According to PBE, GeNi₃Si₂Ti₃ (P6̄) has a volume per atom of 13.5 A^3/atom.